compound, space group, case, theory, result, measured
Zr2PS2, R-3m, "iodine dopant on a sulfur site, 1-in-14 replacement", HSE06+D3(BJ), energy of substitution 0.41 eV, -
Sr2RhPt3Si4, P-4m2, "neutral platinum-site vacancy (4-fold site), 30-atom supercell", DFT-HSE06, DOS within ~0.4 eV of EF 0.372 states/eV per atom, -
lacunar spinel Mo4AlS8, F-43m, -, DFT-r2SCAN, DOS within ~0.4 eV of EF 0.433 states/eV per atom; spin polarisation in the vicinity of the Fermi level -28.23 %; largest on-site spin moment 0.222 μ_B, -
PdAl, Pnma, -, DFT-r2SCAN, unit-cell parameter a 6.033 Å; b-axis lattice constant 3.047 Å; unit-cell parameter c 6.644 Å; volumetric mass density 7.256 g/cm^3; nearest-neighbor distance averaged over all atoms 2.531 Å; mean nearest-neighbour (NN) distance of palladium for a coordination number of 10 2.747 Å, "PdAl (rhombohedral, R-3): density = 7.75 g/cm³ (298 K, X-ray density, X-ray diffraction)"